DFT results

Task: estimate the LDA result for silver tantalum sulfide (AgTaS3) [Cmcm].
Answer: density of states N(E) averaged over approximately EF ± 0.4 eV 0.070 states/eV per atom

Q: What does LDA give for a neutral O vacancy (next to 2 Pt and 1 Rh) in RhPtO4 [Cmmm] (24-atom cell)?
A: The density of states N(E) averaged over approximately EF ± 0.4 eV is 0.657 states/eV per atom.

Task: estimate the r²SCAN result for an Al dopant on a Si site (next to 4 Si and 8 Ti) in ordered TiSi0.75Ge0.25 [Fmmm] (dopant: Al, 8.33%).
Answer: density of states N(E) averaged over approximately EF ± 0.4 eV 0.554 states/eV per atom

Q: What does r²SCAN give for a Si dopant on a N site in B1 indium mononitride (dopant: Si, 25%) (remark: doubtful)?
A: The density of states N(E) averaged over approximately EF ± 0.4 eV is 0.449 states/eV per atom.

Task: estimate the LDA result for a neutral Ti vacancy in C49 TiSi2 [Cmcm] (30-atom cell).
Answer: density of states N(E) averaged over approximately EF ± 0.4 eV 0.282 states/eV per atom

Q: What does GGA-PBEsol give for ordered In0.5Ga0.5As0.5Sb0.5 [P3m1] (ε_biaxial = +0.5%, strain plane (0001) in the ordered-cell basis)?
A: The density of states N(E) averaged over approximately EF ± 0.4 eV is 0.141 states/eV per atom.

Task: estimate the r²SCAN result for a neutral Y vacancy in YIr2Si2 [I4/mmm] (25-atom cell).
Answer: density of states N(E) averaged over approximately EF ± 0.4 eV 0.313 states/eV per atom

Q: What does r²SCAN give for a neutral Si interstitial in Sn3Ge3Si2 [P3m1] (32-atom cell)?
A: The density of states N(E) averaged over approximately EF ± 0.4 eV is 0.186 states/eV per atom.

Q: What does GGA-PBEsol give for a Se dopant on a C site in Ti2CN [P4/mmm] (1-in-8 replacement)?
A: The density of states N(E) averaged over approximately EF ± 0.4 eV is 0.349 states/eV per atom.

Task: estimate the GGA-PBE result for an Ag dopant on a Li site (next to 2 Fe, 4 Li and 4 N) in Li3FeN2 (lithium nitridoferrate(III)) [C2/c] (1-in-12 replacement).
Answer: density of states N(E) averaged over approximately EF ± 0.4 eV 0.388 states/eV per atom, spin polarisation of the electronic states near the Fermi level -31.84 %, net spin magnetization integrated over the cell 3.961 Bohr magnetons and maximum spin magnetic moment on a single atom 1.211 Bohr magnetons

Q: What does GGA-PBEsol give for a Mo dopant on a Ti site (next to 2 C and 1 N) in Ti4CN [Cmmm] (1-in-16 replacement)?
A: The density of states N(E) averaged over approximately EF ± 0.4 eV is 0.540 states/eV per atom.

Task: estimate the GGA-PBEsol result for scandium copper silicide (ScCuSi) [P-62m].
Answer: density of states N(E) averaged over approximately EF ± 0.4 eV 0.248 states/eV per atom

Task: estimate the GGA-PBEsol result for a vanadium dopant on a Ta site in ordered Ta0.5Nb0.5C [P3m1] (1-in-9 replacement).
Answer: density of states N(E) averaged over approximately EF ± 0.4 eV 0.746 states/eV per atom

Task: estimate the r²SCAN result for a neutral Rh vacancy (next to 4 Hf, 1 In, 3 Li and 6 Rh) in LiHf2Rh4In intermetallic [R-3m] (calculated in a cell of 32 atoms).
Answer: density of states N(E) averaged over approximately EF ± 0.4 eV 0.345 states/eV per atom

Q: What does GGA-PBEsol give for neutral Mg on the Li site (site 1 of 6) in Li11Mg intermetallic [P-6m2] (calculated in a cell of 48 atoms)?
A: The density of states N(E) averaged over approximately EF ± 0.4 eV is 0.445 states/eV per atom.

Q: What does SCAN give for Hf substituting for Ti (next to 3 S and 3 Se) in Ti3SeS2 [P-6m2] (1 in 12)?
A: The density of states N(E) averaged over approximately EF ± 0.4 eV is 0.280 states/eV per atom.

Q: What does r²SCAN give for a Mo dopant on a Ti site in hafnium titanium carbide (Hf2TiC3) [P-3m1] (1-in-4 replacement)?
A: The density of states N(E) averaged over approximately EF ± 0.4 eV is 0.211 states/eV per atom.

Q: What does GGA-PBE give for a neutral Al vacancy (next to 10 Al and 2 Ni) in NiAl3 (nickel trialuminide) [Cmmm] (calculated in a cell of 32 atoms)?
A: The density of states N(E) averaged over approximately EF ± 0.4 eV is 0.448 states/eV per atom.

Q: What does PBE+D3(BJ) give for a neutral Se vacancy in NbWS2Se2 [P-6m2] (calculated in a cell of 24 atoms)?
A: The density of states N(E) averaged over approximately EF ± 0.4 eV is 0.381 states/eV per atom.

Q: What does PBE+D3(BJ) give for neutral Se on the S site in TaMoSSe3 [P3m1] (calculated in a cell of 24 atoms) (remark: doubtful)?
A: The density of states N(E) averaged over approximately EF ± 0.4 eV is 0.356 states/eV per atom.

Task: estimate the r²SCAN result for As substituting for Si (next to 2 Ni, 3 Si and 4 Ta) in Ta3NiSi4 [Pm] (12.5% As).
Answer: density of states N(E) averaged over approximately EF ± 0.4 eV 0.463 states/eV per atom

Q: What does GGA-PBEsol give for In substituting for Sn in SnSiGe2 [P3m1] (25% In)?
A: The density of states N(E) averaged over approximately EF ± 0.4 eV is 0.148 states/eV per atom.

Task: estimate the AM05 result for vanadium tungsten carbide (V2WC3) [P-62c].
Answer: density of states N(E) averaged over approximately EF ± 0.4 eV 0.755 states/eV per atom

Task: estimate the GGA-PBEsol result for a neutral Hf vacancy (3-fold site) in hafnium zirconium nitride (Hf2Zr2N3) [R3m] (biaxial ε∥ = -0.8%, (0001) plane in the ordered lattice's basis, cell size 28 atoms) (remark: doubtful).
Answer: density of states N(E) averaged over approximately EF ± 0.4 eV 0.422 states/eV per atom